Simulation summary

With DFT-r2SCAN, we obtain for monoclinic Li$_{2}$NdErSe$_{4}$ (P2/m, No. 10) an effective mass of holes normal to the (100) plane of 0.35 m₀, an effective mass of holes in the c direction of 1.9 m₀ and a hole effective mass along the b axis of 1.9 m₀.
Calculations on CoMn5S8 (F-43m) with DFT-r2SCAN yield a bare conduction-electron plasma energy E$_{p}$ of 1.75 eV, an energy of the lowest plasmon mode of 20.24 eV, a solar absorptance of an opaque sample of 63 %, a fraction of daylight transmitted by a 10-nm-thick film of 45 % and an absorptive part ε$_{2}$ of the interband dielectric function averaged from 800 to 2500 nm of 16.